Calculated properties

With r2SCAN, we obtain for In4PtPd3 (R-3m) (remark: metallic, and in good metals electrons carry most of the heat) a B/G ratio of 4.30, a v_l of 3.97 km s⁻¹, a v_t of 1.67 km s⁻¹, a Debye-averaged speed of sound of 1.89 km s⁻¹, a Debye characteristic temperature of 217 K and a minimum lattice thermal conductivity κ_min of 0.60 W/m·K. Calculations on MnZn2CaF8 (I-4) with r2SCAN+U yield a local magnetic moment on Mn of 4.39 μB. With r2SCAN+rVV10, we obtain for Ga3KCl8 (C2/m) a mean atomic volume of 29.1 Å³ per atom. Calculations on AgPdF5 (Immm) with r2SCAN yield an electron occupation of the 4d subshell per silver atom of 9.5, a band center ε_4d − E_F of occupied Ag states of -1.78 eV, an electron occupation of the 4d subshell per palladium atom of 7.7, a band center ε_4d − E_F of occupied Pd states of -3.35 eV, an electron occupation of the 2p subshell per fluorine atom of 5.6 and a band center ε_2p − E_F of occupied F states of -3.79 eV. With r2SCAN+rVV10, we obtain for KAs4O6At (P6/mmm) an average volume of potassium atoms by Bader partitioning of 20.7 Å3, an average volume of arsenic atoms by Bader partitioning of 15.8 Å3, an average volume of oxygen atoms by Bader partitioning of 15.3 Å3 and an average volume of astatine atoms by Bader partitioning of 45.1 Å3. Calculations on CsCeTa2O7 (P4/mmm) with r2SCAN+U yield an effective mass of electrons of 0.56 m_0. Calculations on PtRhGe2 (Pmc21) with r2SCAN yield an imaginary dielectric function ε_2 (interband only) at 3 eV of 17 and an imaginary dielectric function ε_2 (interband only) at 5 eV of 12. With r2SCAN, we obtain for NiScSi3 (Cmmm) a magnitude of the Ni quadrupole coupling constant of 7.00 MHz and a highest-frequency Ni NQR line of 3.50 MHz. With r2SCAN+rVV10, we obtain for BaAu2Te2S6 (P-1) a C24 of -4.5 GPa, a C25 of 4.3 GPa, a C26 of -1.2 GPa, a C34 of -8.2 GPa, a C35 of 10.4 GPa and a C36 of -5.3 GPa. With r2SCAN+rVV10, we obtain for TlPb2YBr8 (P2/m) an avg. Bader charge (Tl) of 0.70 e, an avg. Bader charge (Pb) of 1.23 e, an avg. Bader charge (Y) of 2.10 e and an avg. Bader charge (Br) of -0.66 e. Calculations on ScLa3Se6 (Pnnm) with r2SCAN+rVV10 yield a b-axis hole effective mass of 0.26 m_0, a hole eff. mass (c direction) of 0.84 m_0 and an effective mass of holes in the a direction of 1.2 m_0. With r2SCAN+rVV10, we obtain for Np2ScRb3Te6 (C2/m) an electron density-of-states effective mass of 0.88 m_0, a conduction band effective density of states N_c at room temperature of 2.1e+19 per cm³, an energy difference from the first conduction band to the next with the same spin of 0.13 eV, an energy distance to the bottom of the conduction band of opposite spin of 0.25 eV, a valence-band hole effective mass of 0.68 m_0 and a hole DOS mass m_dh of 0.52 m_0. Calculations on In4Ag2EuNa (Amm2) with r2SCAN yield a magnitude of the Eu quadrupole coupling constant of 155 MHz and a highest-frequency Eu NQR line of 46.4 MHz. Calculations on Sr2CoO4 (I4/mmm) with HSE06 yield a computed E_g of 0.00 eV. With r2SCAN, we obtain for Ca3Pt9B2As (P-3m1) a zz component of the B electric-field-gradient tensor in its principal axis system of -0.16 ×10²¹ V/m², an asymmetry parameter of the electric field gradient at B of 0.00, a magnitude of the B quadrupole coupling constant of 0.155 MHz, a highest-frequency B NQR line of 0.077 MHz, a zz component of the As electric-field-gradient tensor in its principal axis system of -6.48 ×10²¹ V/m² and an asymmetry parameter of the electric field gradient at As of 0.00. Calculations on CoPt (P4/nmm) with r2SCAN yield a resistivity × MFP, worst axis of 14.0 ×10⁻¹⁶ Ω m² and a current spin polarization of 28 %.